When NaLiGa$_2$S$_4$ (I$\bar{4}$) is calculated with GAM, the harmonic average of the effective mass of holes over crystal directions is 0.784 m_e.
We ran DFT-r2SCAN on W$_5$TiN$_6$ (P3m1) and found that its formation energy is -0.36 eV atom⁻¹.
When Cu2IrAg (Pmmm) (on the lattice of Ru2IrAg) is calculated with DFT-PBEsol, the calculated E$_g$ is 0.00 eV.
We ran DFT-HSE06 on Hf2Al (I4/mmm) and found that its calculated E$_g$ is 0.00 eV.
We ran r²SCAN+rVV10 on Pb$_3$SnSe$_3$Te (R3m) ((0001) biaxial strain, ε = -1%) and found that its strain energy E$_s$ is 1.380 meV atom⁻¹ and its average in-plane stress (σ$_{xx}$ + σ$_{yy}$)/2 (tensile > 0) is -0.745 GPa.
When Ti$_2$V$_3$Mn (R$\bar{3}$m) is calculated with PET-OMat-S (machine-learned potential), the K$_0$ is 157 GPa.
When ZnInAlS$_4$ (I$\bar{4}$) is calculated with DFT-HSE06, the elastic stiffness coefficient c$_{33}$ is 62.45 GPa, the elastic stiffness coefficient c$_{44}$ is 35.66 GPa, the ν$_H$ is 0.259, the v$_L$ (polycrystal) is 4.640 km s⁻¹, the transverse sound velocity v$_t$ of the polycrystalline aggregate is 2.645 km s⁻¹ and the Debye temperature (elastic) is 307.8 K.
When AuCu4Pd (F-43m) is calculated with DFT-HSE06, the minimum optical phonon frequency ω$_{min}$ at the Γ point (imaginary modes negative) is 32.91 cm⁻¹.